Crystal & Space group & Method & Remark & Result \\
\hline
cubic IrNbSb & #216 & r2SCAN & - & largest atomic moment 0.69 μB; magnetisation 0.19 T; size of the spin polarisation at Fermi level 85 %; lead of parallel spins over the best other order 22 meV per magnetic atom \\
rhombohedral CrAlLi$_6$O$_4$F$_4$ & #160 & r2SCAN+U & the magnetic order is undecided & largest atomic moment 2.38 μB; magnetisation 0.00 T \\